Calculated properties

| crystal | symmetry | case | method | remark | result |
|---|---|---|---|---|---|
| Mg/Ti co-substituted wurtzite AlN with cation-site fractions of 8.33% Mg and 8.33% Ti | - | (0001) film under +1% biaxial strain, one quasirandom Al40Mg4Ti4N48 supercell, lowest of the unconstrained polarization-reversal paths found, 48 f.u. reversed | r²SCAN+rVV10 | - | transition-state volume per cation 21.85 Å³; transition-state c/a ratio 1.571; calculated energy band gap (at the transition state) 1.98 eV |
| rutile GeO2 | P42/mnm | Na on Ge's site | DD-RSH-CAM | - | classical energy barrier to non-radiative electron capture by the defect in charge state -2 0.14 eV |
| In-Ga-Zn oxide (amorphous, 4:1:1 metal atomic ratio) | - | In atom (bonded to 5 O; 3.34 Å from the defect) at interstitial H (charge -1; as a hydroxyl; nearest metals In at 2.5 Å, In at 2.7 Å, In at 2.8 Å, In at 3.2 Å and In at 3.3 Å) | r²SCAN | such values missed their lab check, which had only other elements; a learned potential made the glass; metals trap two of the electrons, and in HSE06 such forms are almost never as stable as charge +1; includes a lasting rearrangement of the glass | ¹¹⁵In NMR quadrupolar coupling parameter C_Q 372 MHz; ηQ 0.30 |
| adsorbed NH3 on Ir(211) with preadsorbed NH at 9.1 per nm² | - | periodic surface cell of 1.09 square nanometres | rev-vdW-DF2 | - | net atoms-in-molecules (AIM) charge of the adsorbate 0.21 e; work-function difference between the surface with and without the adsorbate -0.08 eV; upper end of the adsorbate's harmonic vibrational spectrum 3428 cm⁻¹ |
| α-quartz SiO2 | P3221 | boron incorporated on the silicon sublattice neighboring sulfur incorporated on the oxygen sublattice, charge 0, spin 1/2, about C1 symmetry, nucleus: Si with 3 O at 1.61 Å and 1 S at 2.09 Å, 2.09 Å from the atom with the most spin | HSE06 | - | spin-up minus spin-down electron count in the atom's Voronoi cell 0.009 electrons; local s-channel spin population (PAW-sphere projection) -0.003 electrons; atomic p spin population ρp (PAW sphere) -0.006 electrons; d-projected spin magnetization within the atom's PAW sphere 0.002 electrons |
| bixbyite In2O3 | Ia-3 | cobalt incorporated on the indium sublattice, indium site having 6 oxygen neighbours, mean distance 2.18 Å, excess of spin-up over spin-down worth 1 μB at charge +1 and 2 μB at charge 0, charge 0 relaxed to a metastable form | HISS | a lower electronic state was found; such barriers missed their lab check, and real ones can be far lower | electron capture barrier from Marcus theory (initial charge state +1) 0.34 eV |
| HfO2 | Pca21 | tungsten incorporated on the hafnium sublattice, charge -1, spin 3/2, about C1 symmetry, nucleus: Hf with 7 O at 2.05 to 2.22 Å, 3.4 Å from the atom with the most spin | PBEsol on HSE06 geometries | the electron may be partly the host's own | spin-up minus spin-down electron count in the atom's Voronoi cell 0.011 electrons |
| gaseous HfCl2(NMe2) | - | name: dichloro(dimethylamido)hafnium | binary-encounter-Bethe (BEB) theory on G0W0 levels//ωB97X-D3(BJ) | not checked against measurements | electron-impact TICS at 8 eV 0.174 Å²; electron-impact TICS at 10 eV 0.619 Å²; electron-impact TICS at 12 eV 1.27 Å²; electron-impact TICS at 15 eV 3.84 Å²; electron-impact TICS at 20 eV 8.48 Å²; electron-impact TICS at 30 eV 14.6 Å² |
| clean GaP(110) surface | - | reaction Bi(CH3)3(g) → Bi(CH3)2* + CH3* (dissociative adsorption; Bi(CH3)2 goes to the P atom and CH3 to the Ga atom) at two bonded surface atoms (bare Ga and bare P), computational cell spanning 1.25 nm^2 | RPBE//r²SCAN+rVV10 | r2SCAN+rVV10 missed its lab check on barriers | activation energy from the adsorbed state 1.10 eV; barrier height measured from the separated reactants 1.09 eV; reverse activation barrier Ea,r 1.42 eV |
| neutral Re atom interacting with a neutral Ir atom in vacuum | - | lowest state identified, spin-unrestricted SCF | scalar-relativistic LDA | unlike r2SCAN's | 2M_S at R = 0.6 Å 0.00; 2M_S at R = 0.8 Å 4; 2M_S at R = 2 Å 2 |
| RhAl | Pm-3m | Ru on Al's site, rich limits set by the pure elements or spontaneous vacancies, ignoring other compounds | optB86b-vdW on r²SCAN geometries | not checked against measurements | dissolution energy of Ru from bulk Ru (Rh-rich) 1.63 eV; dissolution energy of Ru from bulk Ru (Al-rich) 3.36 eV |
| In-Ga-Zn oxide (amorphous, 1:1:2 metal atomic ratio) | - | O atom (neighbours Ga at 1.91 Å (which has 3 O), Zn at 2.11 Å (4 O), In at 2.12 Å (5 O), In at 2.31 Å (6 O); 2.36 Å from the defect) at an O vacancy (charge 0; the missing O was bonded to 1 In, 1 Ga and 1 Zn; nearest metals Ga at 1.4 Å, In at 1.8 Å, Zn at 2.4 Å, Zn at 3.2 Å and Zn at 3.3 Å) | r²SCAN with a full core hole | such values missed their lab check; a learned potential made the glass | ΔE_onset (O K-edge XAS, relative to the same atom without the defect) -0.06 eV; O K-edge XAS centroid shift vs. the same atom in the defect-free structure 0.13 eV |
| layered hexagonal (held flat) AlN with B on 4.17% of the cation sites and Lu on 4.17% of the cation sites | - | stress-free, one quasi-random Al44B2Lu2N48 cell | r²SCAN+rVV10 | - | effective coordination number of aluminum 4.5; average bond length of Al 1.939 Å; effective coordination number of boron 3.0; average bond length of B 1.594 Å; effective coordination number of lutetium 4.8; average bond length of Lu 2.132 Å |
| zinc-blende GaAs | F-43m | Cu on Ga's site next to Si on As's site, in its lowest form at each charge | DD-r²SCAN | the pair may not be bound | minimum eigenvalue of the elastic dipole tensor P(q = -3), electron chemical potential at the VBM (positive for a defect that expands the host) -0.9 eV; elastic dipole tensor, middle principal component, q = -3, EF at VBM, positive if the defect expands the lattice -0.9 eV; P1 in the -3 charge state for EF = Ev (elastic dipole principal values ordered P1 ≥ P2 ≥ P3, positive for dilatation of the crystal) -0.6 eV |
| Ga2O3 (amorphous) | - | Ga atom (bonded to 5 O; 3.23 Å from the defect) at interstitial H (charge +1; as a hydroxyl; nearest metals Ga at 2.4 Å, Ga at 2.5 Å, Ga at 3.0 Å, Ga at 3.1 Å and Ga at 3.2 Å) | LAK on r²SCAN geometries | such values missed their lab check; a learned potential made the glass | ⁷¹Ga quadrupolar coupling constant C_Q -8.0 MHz |
| Mo | Im-3m | (100) cleavage through a layer of substitutional Si on Mo sites, 1 Si per 4 primitive in-plane unit cells (planar density 2.52 × 10¹⁴ cm⁻²), electrically neutral cell, fracture plane between layers initially 1.58 Å apart | r²SCAN+rVV10 on r²SCAN geometries | the same calculation in r2SCAN missed its lab check; r2SCAN probably overstates the clean faces' magnetism | change in relaxed work of separation per Si atom (bulk-to-surface segregation energy, negative if embrittling) -1.38 eV; relaxed (W_sep − W_sep,pure)/W_sep,pure -7.4 % |
| phosphorus at the coincidence-lattice interface between Ir(111) and the N-terminated (000-1) face of wurtzite-structure AlN | - | interfacial solute density of one atom per 0.77 nm², 4:3 surface cells in coincidence at 30°, AlN side strained by 1% and 1% | r²SCAN | not checked against measurements; an idealized interface, with no sites tried inside the AlN; the fracture surfaces are metastable; includes a transfer of charge that parted faces wouldn't have | ΔE_seg^s, bulk Ir substitutional site → AlN fracture surface (negative if segregation is favored) -3.87 eV |
| reaction Rh(hfac)(CO)2* → Rh(CO)2* + hfac* on Rh(111) precovered with 10.2 Si per nm² | - | 1.57 nm² cell, hfac: hexafluoroacetylacetonate | r²SCAN+rVV10//rev-vdW-DF2 | the same calculation in rev-vdW-DF2 missed its lab check on clean surfaces' barriers; the slab's lower magnetic state isn't used; it binds differently on the clean surface | ΔΔE_TS (covered − clean, each vs. gas phase) -0.19 eV |
| In-Ga-Zn oxide (amorphous, 2:1:1 metal atomic ratio) | - | Ga atom (with a share of the trapped electrons; neighbours O at 1.88, 2.01, 2.02 and 2.04 Å; nearest metal Ga at 2.64 Å; 1.94 Å from the defect) at an O vacancy with one H 2.1 Å away (charge -1; as H on metal; the missing O was bonded to 2 Ga and 1 Zn; the metals nearest to the vacant site are Ga at 1.6 Å, Zn at 1.9 Å, Ga at 1.9 Å, Ga at 2.7 Å and Zn at 3.4 Å) | r²SCAN | such values missed their lab check; a learned potential made the glass; it may ionize in a larger cell; metals trap two of the electrons, and in HSE06 such forms are almost never as stable as charge +1 | ⁷¹Ga quadrupolar coupling constant C_Q 20.1 MHz; ηQ 0.80 |
| Si dangling bond with three N back-bonds and added SH near the Si3N4 interface on the polar faces of GaN | - | amorphous Si3N4 on GaN(000-1) (N face), interface no. 2, 5.1 Å from the interface into the Si3N4 | r²SCAN | one site in one model; the site was built around H, so may be tight; a lower structure may be missing; the passivant also bonds to other atoms; its rebonding leaves an atom further out short of a bond; its depth differs with its charge; not checked against measurements | binding energy (positive if bound) relative to a free SH radical, Fermi level at the VBM of GaN 3.94 eV; Eb relative to an isolated SH radical (positive if bound), EF at midgap of GaN 2.55 eV |
| the gas-phase ligand exchange Ru(CH2CHCH2)2(cod) + SiH2Cl2 → Ru(CH2CHCH2)(cod)Cl + SiH2ClCH2CHCH2 | - | cod: 1,5-cyclooctadiene | transition-state theory with Eckart tunneling on ωB97M-V//ωB97X-D3(BJ) | not checked against measurements; part of the path wasn't followed, so the barrier may be higher | log₁₀ reaction probability per collision (100 °C, high-pressure limit) -25.0; log₁₀ reaction probability per collision (200 °C, high-pressure limit) -20.9; log₁₀ reaction probability per collision (300 °C, high-pressure limit) -18.3; log₁₀ reaction probability per collision (400 °C, high-pressure limit) -16.4 |
| Al in place of Hf at the 180° domain wall on (010) in polar orthorhombic (Pca21) Hf0.5Zr0.5O2 | - | with the tetragonal pattern kept and the polar layers in register, cations ordered in planes that alternate along c, at -1% biaxial strain across the polar axis, charge -1, defect at (0, 0, 0) of the non-polar parent's cell, one defect per 53 Å² of wall | LDA on r²SCAN+rVV10 geometries | not checked against measurements; uncorrected for its images' field, which can attract the wall | unsigned energy difference of the defect between the two domains 0.001 eV |
| As substituting for Si at the (211) twin boundary in C11b MoSi2 | - | substituting for Si 2.0 Å from the boundary plane, one solute atom per 0.85 nm² | r²SCAN | not checked against measurements | segregation energy relative to a substitutional site in bulk MoSi2 (negative = favorable segregation) 0.12 eV |
| SnO2(110) (rutile), hydroxylated, with 4.7 terminal OH/nm² and 4.7 bridging OH/nm² | - | surface O atom (bonded to 2 Sn, and to Zn of the adsorbate; 0.7 Å below the adsorbate-free surface's top heavy atom) beside the adsorbed product of the step O-ZnEt* + H2O → O-Zn(OH)* + C2H6 (earlier: ZnEt2 binds at O-H and loses Et as C2H6), 0.78 nm⁻² coverage | r²SCAN+rVV10 | the product may have lower forms | O-Sn bond distance 2.06 Å; d(O–Zn_ads) 1.90 Å |
| a-InZnO (In:Zn = 2:1) | - | O atom (bonded to 3 In and 1 Zn; 3.46 Å from the defect) at interstitial H (charge +1; as a hydroxyl; nearest metals Zn at 2.3 Å, In at 2.6 Å, In at 2.7 Å, In at 2.7 Å and In at 2.8 Å) | HSE06 on r²SCAN geometries | such values missed their lab check; a learned potential made the glass; the structure isn't a minimum in HSE06; the sign means little, as η is near 1 | ¹⁷O quadrupole coupling C_Q (eQV_zz/h) -1.53 MHz |
| ordered Hf0.5Zr0.5O2 | Pc | strontium incorporated on the hafnium sublattice neighboring tungsten incorporated on the hafnium sublattice, polar orthorhombic phase, Hf and Zr in alternate (001) planes, charge -2, spin 1, about C1 symmetry, nucleus: Sr with 8 O at 2.26 to 3.02 Å, part of the defect, 3.71 Å from the atom with the most spin | PBEsol on HSE06 geometries | - | ⁸⁷Sr quadrupole coupling e²Qq/h 43.7 MHz; spin-up minus spin-down electron count in the atom's Voronoi cell 0.003 electrons |
| In diffusion along the coincidence interface of Cu(111) with N-terminated WC-type TaN(0001) | - | matched at 4:3 surface cells, rotated by 30°, TaN strained by -0.6% and -0.6% | RPBE | the same calculation in r2SCAN missed its lab check; an idealized interface | energy of In in the substitutional position above its ground-state configuration there 0.04 eV; energy of the In_Cu–v_Cu pair above the most favourable In configuration there 0.00 eV |
| gas-phase dissociative electron attachment e⁻ + LaCl2(OtBu) → LaCl2 + OtBu⁻ | - | - | B2GP-PLYP-D3(BJ)//ωB97X-D3(BJ) | not checked against measurements | thermodynamic threshold energy at 0 K 3.29 eV |
| ZrSi2 | Cmcm | freestanding [001]-oriented nanowire, 0.42 nm in diameter,, 3 atoms/cell, cell formula ZrSi2 | PBEsol on rescaled r²SCAN geometries | another spin state competes | max. site magnetic moment 0.70 Bohr magnetons; minimum atomic magnetic moment m_min (negative when opposite to the largest moment) 0.00 Bohr magnetons; signed sum of atomic magnetic moments in the 3-atom cell 0.71 Bohr magnetons |
| In-Ga-Zn oxide (amorphous, 1:3:2 metal atomic ratio) | - | O atom (bonded to 2 In and 2 Ga; 2.86 Å from the defect) at interstitial H (charge +1; as a hydroxyl; nearest metals Ga at 2.5 Å, Ga at 2.5 Å, Ga at 3.3 Å, Zn at 3.4 Å and Ga at 3.5 Å) | LAK on r²SCAN geometries | such values missed their lab check; a learned potential made the glass | ¹⁷O quadrupole coupling C_Q (eQV_zz/h) -1.64 MHz |
| ordered Ga0.875Al0.125As | F-43m | cadmium incorporated on the aluminum sublattice, chemically ordered alloy | DD-RSH-CAM | this method missed its lab check | highest stable charge state 0.00 e; minimum stable charge q_min -1 e |
| sphalerite-type AlN with Be and Sn occupying 16.7% and 16.7% of the cation sublattice, respectively | - | zero stress, one Al32Be8Sn8N48 special quasirandom structure (SQS) | r²SCAN+rVV10 | - | cell volume per cation 21.28 Å³ |